Calculated properties

RbCd2BO3Br2 in R32; DFT-PBEsol; calculated energy band gap 2.55 eV